First-principles data

With HISS, we obtain for a regular As-As bond with 2 added H atoms near the Al₂O₃/As-terminated In₀.₅Ga₀.₅As(001) interface (1.2 Å into the In0.5Ga0.5As from interface 2, the lower As-terminated (001) face of In0.5Ga0.5As against Al2O3) (remark: one site in one model; shallow levels aren't counted) a charge state stable throughout the band gap of In₀.₅Ga₀.₅As of 0.00 e.